First-principles data

When neutral Sn on the Pd site (site 2 of 3) in Sn3Pd4Sr2As (P-4m2, No. 115) (30 atoms per supercell, pure elements as reference) is calculated with MACE-MPA-0 (machine-learned potential), the formation energy is 0.94 eV.

We ran GGA-PBEsol on Sn substituting for Mo (10-fold site) in MoAl4 (Cm) (1 in 6) and found that its density of states within about 0.4 eV of the Fermi level is 0.279 states/eV per atom.